Calculated properties

Calculations on C2H10Br2N4OS2 [P2/c] with r²SCAN+rVV10 yield a hull distance of 95 meV atom⁻¹, an atomization energy per atom of 3.75 eV per atom and a density ρ of 2.14 g/cm^3.